According to HSE06, the Hᵢ–Ge_C pair in diamond (C) (net spin moment: 1 μB for charge 0, 0 μB for charge -1, metastable defect configuration for charge 0) (remark: the pair isn't bound at some charges; such energies were too low in their lab check) has a vertical emission energy for radiative electron capture at charge state 0 of 1.26 eV, a Franck-Condon photoionization energy for electron release from charge -1 of 1.56 eV, a vertical luminescence energy for valence-band hole capture, initial defect charge -1 of 3.74 eV and a vertical photoionization energy for hole emission from charge state 0 of 4.03 eV.
According to DD-r2SCAN, an Ag_Si center in quartz (SiO₂) (space group P3₂21) (total magnetic moment 1 μB for q = 0 and 0 μB for q = -1) (remark: a lower electronic state was found; such values missed their lab check) has a vertical emission energy for radiative electron capture at charge state 0 of 4.26 eV, a Franck-Condon photoionization energy for electron release from charge -1 of 8.23 eV, a vertical luminescence energy for valence-band hole capture, initial defect charge -1 of 2.35 eV and a vertical photoionization energy for hole emission from charge state 0 of 6.32 eV.
According to DD-r2SCAN, a vacancy of O in cubic Sc2O3 (space group Ia-3) (net spin 0 μB at charge +2 and 1 μB at charge +1) (remark: such values missed their lab check) has a vertical emission energy for radiative electron capture at charge state +2 of 1.64 eV, a Franck-Condon photoionization energy for electron release from charge +1 of 3.98 eV, a vertical luminescence energy for valence-band hole capture, initial defect charge +1 of 2.73 eV and a vertical photoionization energy for hole emission from charge state +2 of 5.07 eV.
At the r2SCAN level, a Mn_Hf center in hafnon (HfSiO₄) (total magnetic moment 4 μB for q = +1 and 3 μB for q = 0) (remark: the spin is unsure; such energies were too low in their lab check) shows a vertical emission energy for radiative electron capture at charge state +1 of 5.28 eV and a vertical photoionization energy for hole emission from charge state +1 of 0.71 eV.
At the HSE06 level, the Hᵢ–Ca_Hf pair in monoclinic HfO₂ (net spin moment: 0 μB for charge +1, 1 μB for charge 0, metastable defect configuration for charge 0) (remark: one charge is never the lowest (negative U); such energies were too low in their lab check) shows a vertical emission energy for radiative electron capture at charge state +1 of 0.24 eV.
At the HSE06 level, an Ir_Zr center in monoclinic ZrO₂ (space group P2₁/c) (total magnetic moment 1 μB for q = 0 and 0 μB for q = -1) (remark: the host also self-traps holes; such energies were too low in their lab check) shows a vertical luminescence energy for valence-band hole capture, initial defect charge -1 of 1.78 eV and a vertical photoionization energy for hole emission from charge state 0 of 3.42 eV.
According to HSE06, the Cd_Ga–Cd_Ga pair in GaN (total magnetic moment 1 μB for q = -1 and 0 μB for q = -2) (remark: the pair isn't bound at some charges; such energies were too low in their lab check) has a vertical emission energy for radiative electron capture at charge state -1 of 1.47 eV, a Franck-Condon photoionization energy for electron release from charge -2 of 2.26 eV, a vertical luminescence energy for valence-band hole capture, initial defect charge -2 of 0.96 eV and a vertical photoionization energy for hole emission from charge state -1 of 1.74 eV.
At the HISS level, the Si_Ga–Li_Zn pair in InGaZnO₄ (space group P2/m) (no cation disorder, net spin moment per supercell 1 μB in charge state +1 and 0 μB in charge state 0) (remark: such values missed their lab check) shows a vertical emission energy for radiative electron capture at charge state +1 of 1.48 eV and a vertical photoionization energy for hole emission from charge state +1 of 2.56 eV.
According to HSE06, a Cr_La center in hexagonal La₂O₃ (space group P3̄m1) (total magnetic moment 2 μB for q = +1 and 3 μB for q = 0) (remark: such energies were too low in their lab check) has a vertical emission energy for radiative electron capture at charge state +1 of 0.72 eV and a Franck-Condon photoionization energy for electron release from charge 0 of 4.01 eV.
At the HISS level, Al on Si's site next to B on Si's site in diamond cubic Si (space group Fd-3m) (net spin 1 μB at charge -1 and 0 μB at charge -2) (remark: the pair isn't bound at some charges; such values missed their lab check) shows a vertical emission energy for radiative electron capture at charge state -1 of 0.52 eV, a Franck-Condon photoionization energy for electron release from charge -2 of 0.96 eV, a vertical luminescence energy for valence-band hole capture, initial defect charge -2 of 0.45 eV and a vertical photoionization energy for hole emission from charge state -1 of 0.90 eV.
According to HISS, a Nᵢ center in ordered Hf₀.₅Zr₀.₅O₂ (space group Pc) (net spin moment: 0 μB for charge +5, 1 μB for charge +4, metastable defect configuration for charge +4) (remark: one charge is never the lowest (negative U); an unsure charge correction; a lower structure may be missing; such values missed their lab check) has a vertical emission energy for radiative electron capture at charge state +5 of 0.62 eV.
At the DD-r2SCAN level, the V_Si–B_C pair in 4H-SiC (on the hexagonal site of Si and the quasi-cubic site of C, magnetic moment 1 μB at charge 0 and 2 μB at charge -1, metastable configuration at charge 0) (remark: the same atoms are lower as another defect; may be a broken-symmetry spin state; such values missed their lab check) shows a vertical emission energy for radiative electron capture at charge state 0 of 1.96 eV, a Franck-Condon photoionization energy for electron release from charge -1 of 2.53 eV, a vertical luminescence energy for valence-band hole capture, initial defect charge -1 of 0.98 eV and a vertical photoionization energy for hole emission from charge state 0 of 1.54 eV.
According to DD-r2SCAN, B on Al's site next to interstitial H in wurtzite AlN (space group P63mc) (net spin 1 μB at charge 0 and 0 μB at charge -1, in a metastable form at charge 0) (remark: one charge is never the lowest (negative U); such values missed their lab check) has a vertical emission energy for radiative electron capture at charge state 0 of 3.29 eV, a Franck-Condon photoionization energy for electron release from charge -1 of 5.06 eV, a vertical luminescence energy for valence-band hole capture, initial defect charge -1 of 1.58 eV and a vertical photoionization energy for hole emission from charge state 0 of 3.36 eV.
According to r2SCAN, a V_S center in zinc-blende ZnS (space group F4̄3m) (total magnetic moment 0 μB for q = +2 and 1 μB for q = +1) (remark: one charge is never the lowest (negative U); such energies were too low in their lab check) has a vertical emission energy for radiative electron capture at charge state +2 of 0.26 eV, a Franck-Condon photoionization energy for electron release from charge +1 of 2.14 eV, a vertical luminescence energy for valence-band hole capture, initial defect charge +1 of 0.57 eV and a vertical photoionization energy for hole emission from charge state +2 of 2.45 eV.
At the r2SCAN level, the V_As–Se_As pair in GaAs (net spin moment: 1 μB for charge -1, 0 μB for charge -2, metastable defect configuration for charge -1) (remark: one charge is never the lowest (negative U); the same atoms are lower as another defect; it has rearranged away from the named sites; such energies were too low in their lab check) shows a vertical emission energy for radiative electron capture at charge state -1 of 0.39 eV, a Franck-Condon photoionization energy for electron release from charge -2 of 0.57 eV, a vertical luminescence energy for valence-band hole capture, initial defect charge -2 of 0.39 eV and a vertical photoionization energy for hole emission from charge state -1 of 0.57 eV.
According to DD-r2SCAN, a N_O center in theta-Al₂O₃ (at the O site with 3 Al neighbors (average distance 1.83 Å), spin moment 0 μB in the +3 charge state and 1 μB in the +2 charge state) (remark: it has rearranged away from the named sites; the same atoms are lower as another defect; a lower electronic state was found; such values missed their lab check) has a vertical emission energy for radiative electron capture at charge state +3 of 1.63 eV and a vertical photoionization energy for hole emission from charge state +3 of 7.02 eV.
According to HISS, a vanadium dopant on a Ti site in rutile (TiO₂) (total magnetic moment 1 μB for q = 0 and 2 μB for q = -1) (remark: depends on the cell's size; the host also self-traps holes; such values missed their lab check) has a vertical luminescence energy for valence-band hole capture, initial defect charge -1 of 1.17 eV and a vertical photoionization energy for hole emission from charge state 0 of 3.69 eV.
At the HSE06 level, the V_O–Sn_In pair in c-In₂O₃ (at the In site with 6 O neighbors (average distance 2.19 Å), spin moment 0 μB in the +3 charge state and 1 μB in the +2 charge state) (remark: one charge is never the lowest (negative U); the pair isn't bound at some charges; the host also self-traps holes; such energies were too low in their lab check) shows a vertical luminescence energy for valence-band hole capture, initial defect charge +2 of 1.63 eV.
At the HSE06 level, Cu on Y's site in cubic Y2O3 (space group Ia-3) (on the Y site with 6 O neighbours at a mean 2.28 Å, net spin 2 μB at charge 0 and 1 μB at charge -1, in a metastable form at charge -1) (remark: the host also self-traps holes; such energies were too low in their lab check) shows a vertical luminescence energy for valence-band hole capture, initial defect charge -1 of 0.46 eV and a vertical photoionization energy for hole emission from charge state 0 of 2.77 eV.
According to r2SCAN, a P_Ga center in GaP (total magnetic moment 1 μB for q = +1 and 0 μB for q = 0) (remark: such energies were too low in their lab check) has a vertical emission energy for radiative electron capture at charge state +1 of 0.57 eV and a vertical photoionization energy for hole emission from charge state +1 of 1.27 eV.
According to HSE06, a S_O center in alpha-quartz GeO₂ (space group P3₁21) (total magnetic moment 1 μB for q = +1 and 0 μB for q = 0) (remark: the same atoms are lower as another defect; such energies were too low in their lab check) has a vertical emission energy for radiative electron capture at charge state +1 of 2.99 eV, a Franck-Condon photoionization energy for electron release from charge 0 of 4.94 eV, a vertical luminescence energy for valence-band hole capture, initial defect charge 0 of 0.64 eV and a vertical photoionization energy for hole emission from charge state +1 of 2.59 eV.
At the HSE06 level, the Si_N–Al_Si pair in beta-Si₃N₄ (space group P6₃/m) (N site in a shell of 3 Si, mean radius 1.73 Å, charge states +3 and +2 with net moments of 1 μB and 0 μB respectively, the +3 state being metastable) (remark: it has rearranged away from the named sites; one charge is never the lowest (negative U); such energies were too low in their lab check) shows a vertical emission energy for radiative electron capture at charge state +3 of 4.80 eV and a vertical photoionization energy for hole emission from charge state +3 of 0.97 eV.
According to DD-r2SCAN, B on Si's site in Si2N2O (space group Cmc21) (net spin 1 μB at charge 0 and 0 μB at charge -1) (remark: such values missed their lab check) has a vertical emission energy for radiative electron capture at charge state 0 of 4.81 eV, a Franck-Condon photoionization energy for electron release from charge -1 of 7.12 eV, a vertical luminescence energy for valence-band hole capture, initial defect charge -1 of 0.93 eV and a vertical photoionization energy for hole emission from charge state 0 of 3.24 eV.